Computed values

With vdW-DF2, we obtain for a neutral Al monovacancy in Hf2Ti3Al2C3 [R-3m, no. 166] (40-atom cell) a DOS within ~0.4 eV of EF of 0.427 states/eV per atom.
Calculations on ZrTa2Fe3 [P4/mmm] with EAM (force field) yield a single-crystal elastic constant C44 of 88.63 GPa, a Poisson's ratio from the Hill-averaged bulk and shear moduli of 0.349, a longitudinal wave velocity of the polycrystalline aggregate of 4.311 km s⁻¹, a S-wave velocity of the polycrystalline material of 2.074 km s⁻¹ and a Debye characteristic temperature from elastic data of 285.2 K.
With HSE12s, we obtain for a neutral P monovacancy (4-fold site) in Y2Ni4CuP3 [P-4m2, no. 115] (40-atom cell) a DOS within ~0.4 eV of EF of 0.359 states/eV per atom.
Calculations on Bi on the Os site in osmium tetrachloride (OsCl4) [Cmmm, no. 65] (1 in 6) with r2SCANh (remark: doubtful: the moment doesn't fit the electron count, so bands are partly filled on this k-mesh) yield a theoretical largest energy gap near the Fermi level of 0.911 eV, a theoretical ε(lowest unoccupied) − ε(highest occupied) of 0.000 eV, a total magnetic moment per cell of 2 μ_B and a highest spin moment of any atom of 1.290 μ_B.
With r2SCAN, we obtain for Ga4AlN2P3(11-20) [R3m, no. 160] (5.4 Å film) an E_surf of 0.78 J m⁻².
With r2SCAN, we obtain for Ti substituting for Mg in MgO [Fm-3m] (1 in 27) a length of lattice vector a of 4.214 Å, a ⟨d⟩ from the doped site to its 6 NNs of 2.160 Å and a change in average atomic volume of 0.718 %.
Calculations on a sheet of InGeTe [R-3m] (2 layers) with HSE06+D3(BJ) yield an electron affinity (EA) of 4.79 eV.
Calculations on a neutral S interstitial in Mo3VS3Te5 [P1] (24-atom cell) with rVV10 (remark: doubtful: the cells may differ in a second way, such as a distortion that only some of them made, so their differences needn't come from the stated change) yield a DOS within ~0.4 eV of EF of 0.367 states/eV per atom.
With r2SCAN+SOC, we obtain for In2Ga2AlAs5 [I-4m2, no. 119] a reciprocal of the direction-averaged inverse hole effective mass of 0.102 m_e.
With vdW-DF2, we obtain for a neutral In monovacancy (site 1 of 2) in Mg12PtIn3 [P4/mmm, no. 123] (32-atom cell) a DOS within ~0.4 eV of EF of 0.427 states/eV per atom.
Calculations on Ru on the Co site in full-Heusler Co2FeAl (25% Ru) with LDA yield a DOS within ~0.4 eV of EF of 0.548 states/eV per atom, a DOS spin polarization near EF of 0.13 %, a total magnetic moment per cell of 8.907 μ_B and a highest spin moment of any atom of 2.662 μ_B.
Calculations on neutral Cd on the Zn site (site 1 of 3) in Cd4HgZn3Se8 [Cm, no. 8] (32-atom cell, from the pure elements) with HSE06 (remark: doubtful: it includes the strain energy of another functional's geometry) yield a formation enthalpy of 0.23 eV.
With DD-r2SCANH, we obtain for S substituting for O (site 5 of 8) in ScAlNb2O8 [Cm] (1 in 32) a theoretical largest energy gap near the Fermi level of 4.566 eV and a theoretical ε(lowest unoccupied) − ε(highest occupied) of 4.566 eV.
Calculations on the (0001) surface plane of tin ditelluride (SnTe2) [P-3m1, no. 164] (11.4 Å film) with HSE06 yield a DOS within ~0.2 eV of EF of 0.207 states/eV per atom.
Calculations on Mg4Sc5Rh(110) [P4/mmm, no. 123] (9.2 Å film) with r2SCAN yield an E_vac − EF of 3.49 eV.
Calculations on Sc3CuO [Cmcm, no. 63] with PBEsol yield a DOS within ~0.4 eV of EF of 0.813 states/eV per atom.
With PBEsol, we obtain for Ge substituting for V in Zn3V2O8 [Cmce] (1 in 4) (remark: doubtful: the moment doesn't fit the electron count, so bands are partly filled on this k-mesh) a total magnetic moment per cell of 0.784 μ_B and a highest spin moment of any atom of 0.099 μ_B.
With HSE06, we obtain for the (100) surface plane of indium sulfide (In2S3) [P21/m, no. 11] (12.4 Å film) (remark: doubtful: it includes the strain energy of another functional's geometry) an E_surf of 0.31 J m⁻².
With LDA, we obtain for WFePt2(100) [I4/mmm, no. 139] (7.5 Å film) a theoretical energy gap of 0.00 eV.
Calculations on As on the Se site in a sheet of Th2S2SeH2 (1 in 4) with r2SCAN+D4 yield a VBM depth below vacuum of 7.13 eV.
Calculations on As on the S site (site 1 of 3) in wurtz-stannite Cu2CdSiS4 (1 in 16) with r2SCAN yield a length of lattice vector a of 7.587 Å, a b lattice parameter of 6.502 Å, a lattice constant c of 6.270 Å, a ⟨d⟩ from the doped site to its 4 NNs of 2.397 Å and a change in average atomic volume of 1.156 %.
Calculations on S on the Cl site in Cu2Te2O5Cl2 [P-4, no. 81] (1 in 8) with r2SCAN (remark: not the ground state) yield a substitution energy E_sub of 2.46 eV.
With HSE06, we obtain for Zr5Ru [P4/mmm, no. 123] (remark: doubtful: it includes the strain energy of another functional's geometry) a ΔEf of -0.23 eV per atom.
Calculations on the (100) surface of BaAg2BiAs [P4/nmm] (9.4 Å film) with MACE-MPA-0 (machine-learned potential) yield an E_surf of 0.49 J m⁻².